DFT results

monoclinic hafnium dioxide, O-site Se, on the O site with 3 Hf neighbours at a mean 2.08 Å, net spin 1 μB at charge +1 and 0 μB at charge 0 by HSE (remark: it has rearranged away from the named sites; one charge is never the lowest (negative U); such values missed their lab check) → emission FWHM at 0 K for electron capture in charge state +1 0.55 eV
α-quartz silicon(IV) oxide, H interstitial next to Si-site As, net spin 1 μB at charge +1 and 0 μB at charge 0, in a metastable form at charge 0 by HISS (remark: one charge is never the lowest (negative U); such values missed their lab check) → emission FWHM at 0 K for electron capture in charge state +1 0.69 eV, FWHM at 0 K of the luminescence from hole capture by a centre of charge 0 0.59 eV